Computed values

With r²SCAN, we obtain for the I2 stacking fault on (0001) in gallium phosphide (GaP) (P63mc) (repeated every 51 Å) (remark: not checked against measurements; a shift away from the gap comes only from the repetition) a calculated bandgap narrowing of -0.012 eV, a valence band edge shift with respect to the perfect crystal of -0.008 eV and a conduction band offset relative to the perfect crystal (positive upward) of 0.005 eV.
Calculations on the (11-20) PSF in SiC (P63mc) (with a shift of 1/2[1-101], repeated every 31 Å) with r²SCAN (remark: not checked against measurements) yield a calculated bandgap narrowing of 0.098 eV, a valence band edge shift with respect to the perfect crystal of 0.082 eV and a conduction band offset relative to the perfect crystal (positive upward) of -0.016 eV.
With TASK on r²SCAN geometries, we obtain for the intrinsic stacking fault on (111) in GaAs (F-43m) (under 2% tensile biaxial strain in the plane, repeated every 45 Å) (remark: not checked against measurements; a shift away from the gap comes only from the repetition) a calculated bandgap narrowing of -0.016 eV, a valence band edge shift with respect to the perfect crystal of -0.006 eV and a conduction band offset relative to the perfect crystal (positive upward) of 0.010 eV.
Calculations on the I2 stacking fault on (0001) in BeO (P63mc) (repeated every 48 Å) with TASK on r²SCAN geometries (remark: not checked against measurements) yield a calculated bandgap narrowing of 0.074 eV, a valence band edge shift with respect to the perfect crystal of 0.025 eV and a conduction band offset relative to the perfect crystal (positive upward) of -0.049 eV.
With HSE06 on r²SCAN geometries, we obtain for the (111) ISF in indium arsenide (InAs) (F-43m) (under 2% tensile biaxial strain in the plane, repeated every 49 Å) (remark: not checked against measurements; the cell has little or no gap) a calculated bandgap narrowing of 0.045 eV, a valence band edge shift with respect to the perfect crystal of 0.039 eV, a conduction band offset relative to the perfect crystal (positive upward) of -0.006 eV and a calculated Eg without the fault of 0.157 eV.